Cu2CdGeSe2S2 (C2); r2SCAN meta-GGA; static permittivity: 12.5
Ga(IO3)3 (P63); r2SCAN meta-GGA; static permittivity: 8.1
LaY15O24 (C2); r2SCAN meta-GGA; static permittivity: 13.1
cesium fluoroborate (Pnma); r2SCAN meta-GGA; static permittivity: 4.8
SrAu2SnSe4 (I222); r2SCAN and r2SCAN+rVV10; static permittivity: 15.0
paraelectric antimony sulfide iodide; r2SCAN and r2SCAN+rVV10; static permittivity: 119.0 [experiment: SbSI (phase not stated): static permittivity = 2200 (273 K)]
KNaZnO2 (C2/c); r2SCAN meta-GGA; static permittivity: 13.2
BaVF6 (P-1); r2SCAN+U and HSE06; static permittivity: 9.9
strontium sulfoapatite (Sr10(PO4)6S); r2SCAN meta-GGA; static permittivity: 11.4
jeppeite (potassium hexatitanate) (C2/m); r2SCAN meta-GGA; static permittivity: 33.1
ordered Mg0.5Zn0.5Se (P-4m2); r2SCAN and r2SCAN+rVV10; static permittivity: 8.0
PtSbAs (P213); r2SCAN meta-GGA; static permittivity: 33.1
KCu2(SO4)2(OH)2 (C2/m); r2SCAN and HSE06; static permittivity: 6.4
ordered Mg0.5Cd0.5S (R3m); r2SCAN meta-GGA; static permittivity: 7.5
Mg2Si5N8 (Cc); r2SCAN meta-GGA; static permittivity: 9.4
CaAg2S2 (P-3m1); r2SCAN meta-GGA; static permittivity: 14.5
AgGaGeSe4 (I-4); r2SCAN and r2SCAN+rVV10; static permittivity: 10.3
BaMg3TiN4 (Cm); r2SCAN meta-GGA; static permittivity: 16.2
PbTi3O7 (P21/m); r2SCAN meta-GGA; static permittivity: 49.7
sodium cobalt carbonophosphate (P21); r2SCAN+U and HSE06; static permittivity: 6.8
CdBeSe2 (Pmc21); r2SCAN meta-GGA; static permittivity: 9.3
SrZr3O4F6 (Fm-3m); r2SCAN meta-GGA; static permittivity: 16.8
Na3La2(BO3)3 (Amm2); r2SCAN meta-GGA; static permittivity: 12.1
HfSnO3 (R-3); r2SCAN and r2SCAN+rVV10; static permittivity: 14.1
PbB5O7F3 (Cmc21); r2SCAN meta-GGA; static permittivity: 7.8
barium rhenium hydride (Cmcm); r2SCAN meta-GGA; static permittivity: 10.7
SrCaCoF6 (P-31c); r2SCAN+U and HSE06; static permittivity: 8.1
silver hexacyanocobaltate(III) (P-31m); r2SCAN meta-GGA; static permittivity: 4.2
Fe2Pd(P2O7)2 (P21/c); r2SCAN+U and HSE06; static permittivity: 7.4
Sr2FeAsO6 (Fm-3m); r2SCAN+U and HSE06; static permittivity: 28.4
tungsten(IV) selenide (P-6m2); r2SCAN and r2SCAN+rVV10; static permittivity: 11.7 [experiment: WSe2 (P63/mmc): static permittivity = 16 (in the basal plane)]
Ca2MnNbO6 (P21/c); r2SCAN+U and HSE06; static permittivity: 29.4